With HSE, we obtain for ordered LaP₀.₂₅As₀.₇₅ (Cmmm) (remark: doubtful: it includes the strain energy of another functional's geometry) a ΔHf of -1.82 eV/atom.

With r2SCAN+rVV10, we obtain for a sheet of WReS2Se2 (Cm) (1 layer) (remark: doubtful: it includes the strain energy of another functional's geometry) a ΔHf of -0.46 eV/atom.

Calculations on Li2PdBr6 (P-31m) with r²SCAN (remark: doubtful: it includes the strain energy of another functional's geometry) yield a ΔHf of -1.08 eV/atom.

With HSE, we obtain for La₄PtPd₃ (Pmm2) a ΔHf of -1.05 eV/atom.

With GGA-PBEsol, we obtain for Mg2HgSe2Te (Cmc21) a ΔHf of -0.79 eV/atom.

Calculations on Y₄Pt₆ZnPdCd₄ (Cm) with r²SCAN yield a ΔHf of -0.90 eV/atom.

With r²SCAN, we obtain for MgZn2HgSTe3 (Amm2) a ΔHf of -0.62 eV/atom.

Calculations on alpha-LiMgN (F4̄3m) with MACE-MPA-0 (machine-learned potential) yield a ΔHf of -0.68 eV/atom.